Calculated properties

Ir_2 on the (101) surface of α-cristobalite SiO2 bearing 4.9 Cl atoms per nm², most favorable lying-down configuration / r2SCAN+rVV10 (remark: an atom lies within the surface) / r_min(Ir-Ir) within the cluster 2.31 Å / shortest bond length to surface O 2.15 Å / net Bader charge of the cluster -0.18 e / total Hirshfeld spin moment of the cluster 1.9 Bohr magnetons / metal–support adhesion energy of the whole cluster, with the free cluster held in its adsorbed shape (positive if bound) 1.53 eV
supported Ir_5 cluster on a single layer of WSe2, most favorable lying-down configuration / r2SCAN+rVV10 / r_min(Ir-Ir) within the cluster 2.44 Å / shortest bond length to surface Se 2.32 Å / net Bader charge of the cluster -0.17 e / total Hirshfeld spin moment of the cluster 4.4 Bohr magnetons / metal–support adhesion energy of the whole cluster, with the free cluster held in its adsorbed shape (positive if bound) 3.73 eV
Ir 6-atom cluster supported on TiN(111) with a complete NH layer occupying the next layer of N sites, energetically preferred 3D or upright adsorption geometry / r2SCAN+rVV10 (remark: an idealized termination) / r_min(Ir-Ir) within the cluster 2.32 Å / shortest bond length to surface N 2.10 Å / net Bader charge of the cluster 0.28 e / total Hirshfeld spin moment of the cluster 4.6 Bohr magnetons / metal–support adhesion energy of the whole cluster, with the free cluster held in its adsorbed shape (positive if bound) 4.16 eV